{"compound": "Mg4GaBi", "space_group": "R-3m, no. 166", "system": "Zn substituting for Mg (Zn_Mg) (10-fold site), sublattice concentration 1/16", "method": "GGA-PBEsol", "ΔE_sub [eV]": 0.37}
{"compound": "ordered In0.5Ga0.5As", "space_group": "P3m1, no. 156", "system": "Ge substituting for Ga (Ge_Ga), 1-in-9 doping, with -1.5% equibiaxial strain parallel to (0001)", "method": "GGA-PBE", "remark": "doubtful", "ΔE_sub [eV]": 1.10}
{"compound": "HfSeTe", "space_group": "P-6m2", "system": "W substituting for Hf (next to 6 Se), 1 in 8", "method": "rev-vdW-DF2", "ΔE_sub [eV]": 3.26}
{"compound": "AlGa3N4", "space_group": "P3m1", "system": "O substituting for N (site 4 of 4), 1 in 16", "method": "SevenNet-l3i5 (machine-learned potential)", "ΔE_sub [eV]": -1.15}
{"compound": "HfTaAlC", "space_group": "P-3m1, no. 164", "system": "O substituting for C (O_C) (next to 6 Ta), sublattice concentration 1/8", "method": "GGA-PBE", "remark": "doubtful", "ΔE_sub [eV]": -0.50}
{"compound": "TaNbN", "space_group": "P3m1, no. 156", "system": "W substituting for Ta (W_Ta), sublattice concentration 1/9", "method": "GGA-PBE", "remark": "doubtful: it includes the strain energy of another functional's geometry", "ΔE_sub [eV]": 1.43}
{"compound": "face-centered cubic platinum", "system": "substitutional Ag (Ag_Pt), sublattice concentration 1/27", "method": "GGA-PBE", "ΔE_sub [eV]": 0.12}
{"compound": "ordered In0.5Al0.5N", "space_group": "I-42d, no. 122", "system": "Pb substituting for In (Pb_In), biaxially strained by +1.2% in the ordered crystal's own (001) plane, 1 out of 8", "method": "DFT-LDA", "remark": "doubtful: it includes the strain energy of another functional's geometry", "ΔE_sub [eV]": 2.12}
{"compound": "In2Ga3AlN6", "space_group": "P3m1, no. 156", "system": "Pb substituting for In (Pb_In) (site 2 of 2), sublattice concentration 1/8", "method": "PET-OMat-S (machine-learned potential)", "ΔE_sub [eV]": 2.02}
{"compound": "ScGeSbTe4", "space_group": "R3m, no. 160", "system": "Sn substituting for Sb (Sn_Sb), sublattice concentration 1/4", "method": "rVV10", "ΔE_sub [eV]": -0.63}
{"compound": "ordered Cd0.2Hg0.8Te", "space_group": "F222, no. 22", "system": "Cu substituting for Hg (Cu_Hg) (site 1 of 2), sublattice concentration 1/12", "method": "GGA-PBEsol", "ΔE_sub [eV]": 0.51}
{"compound": "tausonite (strontium titanium oxide)", "system": "La substituting for Sr (La_Sr), sublattice concentration 1/8", "method": "GGA-PBE", "remark": "doubtful: it includes the strain energy of another functional's geometry", "ΔE_sub [eV]": -0.85}